DFT results

Within r2SCAN+rVV10, a freestanding HfO2 membrane with (001) faces and 6 cation layers, derived from the tetragonal P42/nmc polymorph (orientation referred to a 3.6 Å × 3.6 Å × 5.2 Å cell, in-plane strain ε_xx = ε_yy = +3%, uncovered faces, symmetry kept fixed) (remark: not checked against measurements; keeps its phase only while its symmetry is held) is found to have an average bond length in cation layer 1 from the surface (averaged over both surfaces) of 2.064 Å, an average bond length in cation layer 2 from the surface (averaged over both surfaces) of 2.127 Å and an average bond length in cation layer 3 from the surface (averaged over both surfaces) of 2.149 Å.
Within r2SCAN+rVV10, a free-standing (001) film of 4 cation layers cut from polar orthorhombic (Pca21) ZrO2 (polar axis c, with 2 × (O replaced by 2 F) on each face per 27 Å² cell, faces named by its polarization as cut) (remark: not checked against measurements; the film left that phase as it relaxed, and what it became depends on the search) is found to have an average bond length in cation layer 1 from the positive polar surface of 2.096 Å, an average bond length in cation layer 2 from the positive polar surface of 2.130 Å, an average bond length in cation layer 3 from the positive polar surface of 2.130 Å and an average bond length in cation layer 4 from the positive polar surface of 2.096 Å.
a free-standing (111) film of 8 cation layers cut from monoclinic (P21/c) Hf0.5Zr0.5O2 (Hf and Zr in alternate planes, bare) was studied in r2SCAN+rVV10 (remark: not checked against measurements), where its average bond length in cation layer 1 from the surface (averaged over both surfaces) equals 2.107 Å, its average bond length in cation layer 2 from the surface (averaged over both surfaces) equals 2.130 Å, its average bond length in cation layer 3 from the surface (averaged over both surfaces) equals 2.133 Å and its average bond length in cation layer 4 from the surface (averaged over both surfaces) equals 2.134 Å.